Simulation summary

At the HSE06 level, a pair made of a missing Al atom and C incorporated on the Al sublattice in alpha-Al2O3 (No. 167) (charge -1, spin 1/2, about C1 symmetry, nucleus: Al with 6 O at 1.83 to 1.98 Å, 1.93 Å from the atom with the most spin) (remark: the isotropic part lacks core polarization) shows an isotropic ²⁷Al hyperfine coupling a of -17.5 MHz and an axial ²⁷Al hyperfine coupling b (A∥ = a + 2b) of 1.40 MHz.
According to r2SCAN on HSE06 geometries, a N interstitial in wurtzite AlN (charge -2, spin 1/2, about Cs symmetry, nucleus: Al with 4 N at 1.77 to 1.90 Å, 3.1 Å from the atom with the most spin) (remark: this charge is never the stable one; the isotropic part lacks core polarization) has an isotropic ²⁷Al hyperfine coupling a of -12.8 MHz and an axial ²⁷Al hyperfine coupling b (A∥ = a + 2b) of 1.17 MHz.